First-principles data

| Formula | Space group | System | Functional | Remark | Formation enthalpy [eV] |
|---|---|---|---|---|---|
| Mg<sub>3</sub>O<sub>8</sub>Sn<sub>5</sub> | Pm | neutral vacancy on the O sublattice (site 4 of 8), 32-atom host supercell, chemical potentials taken from the elemental phases | r2SCAN+D3(BJ) | - | 4.54 |
| MoTa<sub>7</sub> | R-3m | neutral vacancy on the Ta sublattice (next to 3 Mo and 11 Ta), 32-atom simulation cell, Mo-rich chemical potentials | HSE06 hybrid DFT | doubtful: it includes the strain energy of another functional's geometry | 4.33 |
| Al<sub>2</sub>Ir<sub>3</sub>Ta | P4/mmm | neutral vacancy on the Ir sublattice (13-fold site), 24-atom host supercell, chemical potentials taken from the elemental phases | DFT (PBEsol) | - | 2.90 |
| CoPSc | P31m | neutral Co-on-Sc antisite defect, 27-atom host supercell, chemical potentials taken from the elemental phases | SevenNet-l3i5 (machine-learned potential) | - | 2.36 |